Computed values

We ran MACE-MPA-0 (machine-learned potential) on LiScIrSb [F-43m] and found that its longitudinal speed of sound in a polycrystal is 5.196 km/s, its transverse speed of sound in a polycrystal is 2.743 km/s and its elastic Debye temperature is 357.2 K. We ran PET-OMat-S (machine-learned potential) on Mn2OsSi [F-43m] (remark: not the ground state) and found that its longitudinal speed of sound in a polycrystal is 6.153 km/s, its transverse speed of sound in a polycrystal is 3.407 km/s and its elastic Debye temperature is 490.7 K. We ran MACE-MPA-0 (machine-learned potential) on ScHfIrPd [F-43m] and found that its longitudinal speed of sound in a polycrystal is 4.080 km/s, its transverse speed of sound in a polycrystal is 1.701 km/s and its elastic Debye temperature is 219.7 K. We ran PET-OMat-S+D3(BJ) (machine-learned potential) on KBaSb [F-43m] and found that its longitudinal speed of sound in a polycrystal is 2.728 km/s, its transverse speed of sound in a polycrystal is 1.363 km/s and its elastic Debye temperature is 127.5 K. We ran MACE-MPA-0 (machine-learned potential) on TaFe4Pd [F-43m] and found that its longitudinal speed of sound in a polycrystal is 5.601 km/s, its transverse speed of sound in a polycrystal is 3.018 km/s and its elastic Debye temperature is 425.3 K. We ran PBEsol on TlInTi2O7 [C2] and found that its longitudinal speed of sound in a polycrystal is 5.515 km/s, its transverse speed of sound in a polycrystal is 2.536 km/s and its elastic Debye temperature is 352.3 K. We ran PET-OMat-S (machine-learned potential) on ZrPtGe [F-43m] and found that its longitudinal speed of sound in a polycrystal is 4.671 km/s, its transverse speed of sound in a polycrystal is 2.392 km/s and its elastic Debye temperature is 294.4 K. When Ag8InSn3 [Imm2] is calculated with PBEsol, the longitudinal speed of sound in a polycrystal is 3.596 km/s, the transverse speed of sound in a polycrystal is 1.642 km/s and the elastic Debye temperature is 207.1 K. When YZn2AlSi [Imm2] is calculated with PBEsol, the longitudinal speed of sound in a polycrystal is 5.409 km/s, the transverse speed of sound in a polycrystal is 2.939 km/s and the elastic Debye temperature is 378.3 K. When NiPt2Au9 [C2/m] is calculated with r2SCAN, the longitudinal speed of sound in a polycrystal is 3.366 km/s, the transverse speed of sound in a polycrystal is 1.217 km/s and the elastic Debye temperature is 161.4 K. When ZrPd2 [Fddd] is calculated with PBEsol, the longitudinal speed of sound in a polycrystal is 4.610 km/s, the transverse speed of sound in a polycrystal is 1.625 km/s and the elastic Debye temperature is 215.4 K. When LuInSi2O7 [C2] is calculated with r2SCAN, the longitudinal speed of sound in a polycrystal is 6.678 km/s, the transverse speed of sound in a polycrystal is 3.448 km/s and the elastic Debye temperature is 497.7 K. When HfZnCuAl [F-43m] is calculated with HSE06, the longitudinal speed of sound in a polycrystal is 4.450 km/s, the transverse speed of sound in a polycrystal is 2.166 km/s and the elastic Debye temperature is 290.1 K. We ran PBEsol on BaSrOsH6 [F-43m] and found that its longitudinal speed of sound in a polycrystal is 3.729 km/s, its transverse speed of sound in a polycrystal is 2.033 km/s and its elastic Debye temperature is 286.8 K. We ran HSE06 on FrCs3At4 [Im-3m] and found that its longitudinal speed of sound in a polycrystal is 1.741 km/s, its transverse speed of sound in a polycrystal is 0.995 km/s and its elastic Debye temperature is 87.15 K. We ran PET-MAD-S 1.6+D3(BJ) (machine-learned potential) on Cs2SrHgCl6 [Fm-3m] and found that its longitudinal speed of sound in a polycrystal is 3.226 km/s, its transverse speed of sound in a polycrystal is 1.585 km/s and its elastic Debye temperature is 165.9 K. When Hf2ZrTaSi2 [Fmm2] is calculated with PBEsol, the longitudinal speed of sound in a polycrystal is 5.398 km/s, the transverse speed of sound in a polycrystal is 3.242 km/s and the elastic Debye temperature is 410.2 K. We ran PBEsol on Mg2CdTeSe2 [P2_1] and found that its longitudinal speed of sound in a polycrystal is 3.824 km/s, its transverse speed of sound in a polycrystal is 1.773 km/s and its elastic Debye temperature is 193.7 K. When ScCo4Zn [F-43m] is calculated with PET-OMat-S (machine-learned potential), the longitudinal speed of sound in a polycrystal is 5.137 km/s, the transverse speed of sound in a polycrystal is 2.560 km/s and the elastic Debye temperature is 364.1 K. When Ni7Ag [Fm-3m] is calculated with EAM (force field), the longitudinal speed of sound in a polycrystal is 5.014 km/s, the transverse speed of sound in a polycrystal is 2.650 km/s and the elastic Debye temperature is 387.1 K. We ran PBEsol on YSc3Ag4 [Im-3m] and found that its longitudinal speed of sound in a polycrystal is 4.393 km/s, its transverse speed of sound in a polycrystal is 2.192 km/s and its elastic Debye temperature is 268.5 K. We ran PET-OMat-S (machine-learned potential) on ordered Al0.5Ga0.5Sb0.75P0.25 [Cmm2] and found that its longitudinal speed of sound in a polycrystal is 4.583 km/s, its transverse speed of sound in a polycrystal is 2.645 km/s and its elastic Debye temperature is 289.2 K. When Sc3NbO [Pm-3m] is calculated with MACE-MPA-0 (machine-learned potential), the longitudinal speed of sound in a polycrystal is 5.755 km/s, the transverse speed of sound in a polycrystal is 2.902 km/s and the elastic Debye temperature is 372.5 K. When La4Ni3Ir [Pm] is calculated with PBEsol, the longitudinal speed of sound in a polycrystal is 2.608 km/s, the transverse speed of sound in a polycrystal is 1.118 km/s and the elastic Debye temperature is 127.4 K. When Ni2PdInSn2 [Imma] is calculated with PBEsol, the longitudinal speed of sound in a polycrystal is 4.639 km/s, the transverse speed of sound in a polycrystal is 2.387 km/s and the elastic Debye temperature is 304.0 K. We ran PBEsol on Ti2TaW5 [C2/m] and found that its longitudinal speed of sound in a polycrystal is 4.739 km/s, its transverse speed of sound in a polycrystal is 2.250 km/s and its elastic Debye temperature is 300.3 K. We ran PBEsol on InGa2AlSb3As [P1] and found that its longitudinal speed of sound in a polycrystal is 4.191 km/s, its transverse speed of sound in a polycrystal is 2.363 km/s and its elastic Debye temperature is 256.4 K. We ran MACE-MPA-0 (machine-learned potential) on AgNi4Sn [F-43m] and found that its longitudinal speed of sound in a polycrystal is 4.486 km/s, its transverse speed of sound in a polycrystal is 2.125 km/s and its elastic Debye temperature is 299.2 K. We ran PBEsol on TaWCN [Pmm2] and found that its longitudinal speed of sound in a polycrystal is 6.946 km/s, its transverse speed of sound in a polycrystal is 4.199 km/s and its elastic Debye temperature is 631.6 K. When ZnScGaSeS2Te [P1] is calculated with PBEsol, the longitudinal speed of sound in a polycrystal is 3.261 km/s, the transverse speed of sound in a polycrystal is 1.676 km/s and the elastic Debye temperature is 190.8 K. When K2NaBi [F-43m] is calculated with PBEsol, the longitudinal speed of sound in a polycrystal is 2.594 km/s, the transverse speed of sound in a polycrystal is 1.424 km/s and the elastic Debye temperature is 145.4 K. We ran PET-OMAD-S (machine-learned potential) on Hf3MoC4 [Pm-3m] and found that its longitudinal speed of sound in a polycrystal is 6.168 km/s, its transverse speed of sound in a polycrystal is 3.639 km/s and its elastic Debye temperature is 529.7 K.